DFT results

Calculations on a surface Co atom (bonded to 9 Co, and to Cl of the adsorbate; 0.1 Å above the adsorbate-free surface's top heavy atom; one of 4 alike) beside intact adsorbed HfCp2Cl2 on bare Co(0001) surface (θ = 1.19 nm⁻²) with r2SCAN ΔSCF on r2SCAN+rVV10 geometries (remark: its lab check passed, but had no case like this; about the mean of a spin-split line) yield a core-level Co 2p3/2 binding-energy shift (relative to the substrate's own line) of -0.13 eV, an initial-state part of the Co 2p3/2 shift (relative to the substrate's own line) of -0.17 eV and a final-state (screening) part of the Co 2p3/2 shift (relative to the substrate's own line) of 0.04 eV.
Calculations on a Si dangling bond (backed by two O and one Si) with added S near the interface of SiO2 on Si(110) (1.4 Å from interface 1 on the amorphous SiO2 side) with r2SCAN (remark: one site in one model; the site was built around H, so may be tight; a lower structure may be missing; the passivant also bonds to other atoms; not checked against measurements) yield a binding energy (positive if bound) relative to a free S atom (charge +1 before and after) of 3.18 eV, a binding energy (positive if bound) relative to a free S atom (charge 0 before and after) of 3.41 eV, a binding energy (positive if bound) relative to a free S atom (charge -1 before and after) of 4.95 eV, a binding energy (positive if bound) relative to a free S atom (Fermi level at the VBM of Si) of 3.41 eV, a binding energy (positive if bound) relative to a free S atom (Fermi level at mid-gap of Si) of 4.08 eV and a binding energy (positive if bound) relative to a free S atom (Fermi level at the CBM of Si) of 4.46 eV.
With optB88-vdW//rev-vdW-DF2, we obtain for the C54-TiSi2(111) surface step SiH3Cl(a) → SiH3(a) + Cl(a) (Si-terminated, 3.7 N(CH3)2/nm² preadsorbed) (supercell area of 1.36 nm²) (remark: the same calculation in rev-vdW-DF2 missed its lab check on clean surfaces' barriers; the layer rearranges into a higher form than its reference, and a lower one may exist) a reverse activation barrier from the separately adsorbed products of 1.00 eV, an energy of the transition state relative to the gas-phase reactant of 0.45 eV and an energy of the transition state less that on the clean surface, both relative to the gas of 0.43 eV.
With r2SCAN on r2SCAN+rVV10 geometries, we obtain for a surface Ti atom (bonded to 5 O, and to O of the adsorbate; 1.6 Å below the adsorbate-free surface's top heavy atom) beside intact adsorbed O3 on hydroxyl-covered anatase TiO2(001) with a terminal OH density of 4.7 × 10¹⁴ cm⁻² (θ = 0.78 nm⁻²) (remark: the real surface's full reconstruction is left out) a Bader charge of Ti (ground state) of 2.31 e and a Bader charge of Ti (with the core hole, counting its charge) of 2.11 e.